Formula	Space group	System	Theory	Result	experiment
TlCdF$_{3}$	Pm-3m	-	HSE06	calculated smallest direct gap 5.52 eV	-
CoV2O6	C2	-	r²SCAN+U	calculated smallest direct gap 2.06 eV	-
CsOsCl6	R-3	-	r²SCAN+rVV10	calculated smallest direct gap 1.35 eV	-
KAg$_{2}$PSe$_{4}$	I-42m	-	HSE06	calculated smallest direct gap 1.59 eV	-
Fe$_{3}$Se$_{4}$Br	Pmn2$_{1}$	-	r²SCAN+rVV10	calculated smallest direct gap 0.85 eV	-
Ba3Pb5O12	R3	-	r²SCAN	calculated smallest direct gap 0.89 eV	-
LiBaSb	P63/mmc	-	r²SCAN	calculated smallest direct gap 1.27 eV	-
Lu$_{3}$Hf$_{4}$Nb$_{3}$O$_{20}$	C2/c	-	r²SCANh	calculated smallest direct gap 5.15 eV; mass density 8.86 g/cm^3; E$_{hull}$ (compound itself excluded from the hull) 26 meV per atom	-
Zn$_{2}$SiO$_{4}$-III	Pnma	-	HSE06	calculated smallest direct gap 4.66 eV; mass density 4.20 g/cm^3; E$_{hull}$ (compound itself excluded from the hull) 13 meV per atom	Zn2SiO4 (willemite, R-3): band gap 5.4 eV, density 4 g/cm³
spinel CdIn$_{2}$S$_{4}$	-	-	PBE	calculated smallest direct gap 1.15 eV	smallest direct gap 2.62 eV (300 K, absorption)
MnO	P6$_{3}$/mmc	-	r²SCAN	calculated smallest direct gap 1.76 eV	-
LiIrF$_{4}$	P2/c	nonmagnetic calculation	r²SCAN	calculated smallest direct gap 2.31 eV	-